DFT results

TcRh<sub>2</sub> [P6<sub>3</sub>/mmc, #194] / DFT (r2SCAN) / density: 12.10 g/cm3 / decomposition energy ΔE<sub>d</sub> (compound minus competing phases): 58 meV/atom / crystal binding energy relative to isolated atoms: 5.83 eV/atom / density of states at the Fermi level: 1.09 per eV per atom
Na<sub>11</sub>Si<sub>6</sub>As<sub>5</sub>Te<sub>22</sub> [C2, #5] / r2SCAN+rVV10 / density: 4.55 g/cm3 / decomposition energy ΔE<sub>d</sub> (compound minus competing phases): 40 meV/atom / crystal binding energy relative to isolated atoms: 3.01 eV/atom
double perovskite Ba<sub>2</sub>YBiO<sub>6</sub> / r2SCAN+rVV10 / density: 7.04 g/cm3 / decomposition energy ΔE<sub>d</sub> (compound minus competing phases): 7 meV/atom / crystal binding energy relative to isolated atoms: 5.59 eV/atom
LiBC2 [Cmcm] / DFT (r2SCAN) / density: 2.12 g/cm3 / decomposition energy ΔE<sub>d</sub> (compound minus competing phases): 31 meV/atom / crystal binding energy relative to isolated atoms: 6.05 eV/atom
alpha-CuAlCl<sub>4</sub> / r2SCAN+rVV10 / density: 2.75 g/cm3 / crystal binding energy relative to isolated atoms: 3.63 eV/atom
AlICl<sub>6</sub> [P2<sub>1</sub>, #4] / r2SCAN+D4 / density: 2.61 g/cm3 / decomposition energy ΔE<sub>d</sub> (compound minus competing phases): 4 meV/atom; vs experiment: AlICl6 (monoclinic): density 2.64 g/cm³ (single crystal, X-ray density, single-crystal X-ray diffraction)
wolframite-type ScNbO4 [P2/c] / r2SCAN+rVV10 / density: 4.84 g/cm3 / decomposition energy ΔE<sub>d</sub> (compound minus competing phases): -54 meV/atom / crystal binding energy relative to isolated atoms: 7.14 eV/atom
CuAgLu2Te4 [P-4] / r2SCAN+rVV10 / density: 7.84 g/cm3 / decomposition energy ΔE<sub>d</sub> (compound minus competing phases): 40 meV/atom / crystal binding energy relative to isolated atoms: 4.27 eV/atom
CsClF [I4/mmm] / rev-vdW-DF2 / density: 3.65 g/cm3
CaSnP<sub>2</sub>Se<sub>6</sub> [P-1, #2] / DFT (r2SCAN) / density: 4.50 g/cm3 / decomposition energy ΔE<sub>d</sub> (compound minus competing phases): 14 meV/atom
TiMoNi<sub>6</sub> [P-6m2, #187] / DFT (r2SCAN) / density: 8.96 g/cm3 / crystal binding energy relative to isolated atoms: 5.01 eV/atom / density of states at the Fermi level: 0.517 per eV per atom
Li<sub>2</sub>RuSi<sub>3</sub> [P6<sub>3</sub>/mmc, #194] / DFT (r2SCAN) / density: 3.90 g/cm3 / decomposition energy ΔE<sub>d</sub> (compound minus competing phases): 72 meV/atom / crystal binding energy relative to isolated atoms: 4.25 eV/atom / density of states at the Fermi level: 0.51 per eV per atom
alpha-ThSi2-type CaSi<sub>2</sub> / r2SCAN+rVV10 / density: 2.62 g/cm3 / decomposition energy ΔE<sub>d</sub> (compound minus competing phases): 17 meV/atom / crystal binding energy relative to isolated atoms: 4.38 eV/atom / density of states at the Fermi level: 0.25 per eV per atom; vs experiment: density 2.58 g/cm³ (α-ThSi2 type, high-pressure high-temperature synthesised form, X-ray diffraction)
Zr<sub>3</sub>InN [Imma, #74] / DFT (PBEsol) / density: 7.50 g/cm3 / density of states at the Fermi level: 0.60 per eV per atom
RaNiO<sub>2</sub> [Cmcm, #63] / r2SCAN+rVV10 / density: 8.01 g/cm3 / decomposition energy ΔE<sub>d</sub> (compound minus competing phases): -99 meV/atom / crystal binding energy relative to isolated atoms: 5.09 eV/atom
Na<sub>2</sub>ZrTeO<sub>6</sub> [R-3, #148] / DFT (r2SCAN) / density: 4.99 g/cm3 / decomposition energy ΔE<sub>d</sub> (compound minus competing phases): -29 meV/atom / crystal binding energy relative to isolated atoms: 4.96 eV/atom
AgPbF [F-43m, #216] / DFT (r2SCAN) / density: 8.98 g/cm3 / decomposition energy ΔE<sub>d</sub> (compound minus competing phases): 614 meV/atom / crystal binding energy relative to isolated atoms: 2.85 eV/atom / density of states at the Fermi level: 0.19 per eV per atom
VO2F [Cc] / DFT (r2SCAN) / density: 3.44 g/cm3 / decomposition energy ΔE<sub>d</sub> (compound minus competing phases): -5 meV/atom / crystal binding energy relative to isolated atoms: 5.45 eV/atom
CsHBr<sub>2</sub> [P4/mmm, #123] / DFT (r2SCAN) / density: 3.19 g/cm3 / crystal binding energy relative to isolated atoms: 2.58 eV/atom
ScPd<sub>2</sub>Be<sub>2</sub>Al [Cmmm, #65] / DFT (r2SCAN) / density: 5.88 g/cm3 / decomposition energy ΔE<sub>d</sub> (compound minus competing phases): 80 meV/atom / crystal binding energy relative to isolated atoms: 4.52 eV/atom / density of states at the Fermi level: 0.58 per eV per atom
LaMgCu2 [P63/mmc] / DFT (r2SCAN) / density: 5.78 g/cm3 / decomposition energy ΔE<sub>d</sub> (compound minus competing phases): 29 meV/atom / crystal binding energy relative to isolated atoms: 3.51 eV/atom / density of states at the Fermi level: 0.74 per eV per atom
Na2SnI4 [Cmcm] / r2SCAN+rVV10 / density: 4.30 g/cm3 / decomposition energy ΔE<sub>d</sub> (compound minus competing phases): 18 meV/atom / crystal binding energy relative to isolated atoms: 2.70 eV/atom
NaTaN<sub>2</sub> [R-3m, #166] / r2SCAN+rVV10 / density: 8.18 g/cm3 / decomposition energy ΔE<sub>d</sub> (compound minus competing phases): -174 meV/atom / crystal binding energy relative to isolated atoms: 5.93 eV/atom
K<sub>2</sub>BeTiO<sub>4</sub> [I-4, #82] / DFT (r2SCAN) / density: 2.94 g/cm3 / crystal binding energy relative to isolated atoms: 5.38 eV/atom
Al<sub>2</sub>S<sub>3</sub> [R-3c, #167] / r2SCAN+rVV10 / density: 2.91 g/cm3 / decomposition energy ΔE<sub>d</sub> (compound minus competing phases): 28 meV/atom / crystal binding energy relative to isolated atoms: 4.58 eV/atom; vs experiment: density 2.36 g/cm³ (γ); Al2S3 (P61): cohesive energy 4.59 eV per atom (heats of formation)
KInH<sub>3</sub> [Pm-3m, #221] / DFT (r2SCAN) / density: 3.47 g/cm3 / decomposition energy ΔE<sub>d</sub> (compound minus competing phases): 149 meV/atom / crystal binding energy relative to isolated atoms: 2.09 eV/atom / density of states at the Fermi level: 0.12 per eV per atom
LiGaRh<sub>4</sub>O<sub>8</sub> [F-43m, #216] / DFT (r2SCAN) / density: 6.73 g/cm3 / decomposition energy ΔE<sub>d</sub> (compound minus competing phases): 11 meV/atom / crystal binding energy relative to isolated atoms: 4.75 eV/atom
KAuF<sub>6</sub> [R-3, #148] / DFT (r2SCAN) / density: 4.94 g/cm3 / decomposition energy ΔE<sub>d</sub> (compound minus competing phases): -108 meV/atom
AgBiHgBr<sub>6</sub> [R3, #146] / r2SCAN+rVV10 / density: 6.07 g/cm3 / decomposition energy ΔE<sub>d</sub> (compound minus competing phases): 6 meV/atom / crystal binding energy relative to isolated atoms: 2.34 eV/atom
TiAuCd<sub>6</sub> [P4/nmm, #129] / r2SCAN+rVV10 / density: 9.53 g/cm3 / decomposition energy ΔE<sub>d</sub> (compound minus competing phases): 15 meV/atom / crystal binding energy relative to isolated atoms: 2.19 eV/atom / density of states at the Fermi level: 0.36 per eV per atom
Ta<sub>2</sub>MoFe [Fm-3m, #225] / DFT (r2SCAN) / density: 13.81 g/cm3 / decomposition energy ΔE<sub>d</sub> (compound minus competing phases): 53 meV/atom / crystal binding energy relative to isolated atoms: 6.64 eV/atom / density of states at the Fermi level: 0.38 per eV per atom
Li<sub>3</sub>Cu<sub>2</sub>SbO<sub>6</sub> [C2/c, #15] / DFT (r2SCAN) / density: 5.26 g/cm3 / decomposition energy ΔE<sub>d</sub> (compound minus competing phases): 32 meV/atom / crystal binding energy relative to isolated atoms: 4.23 eV/atom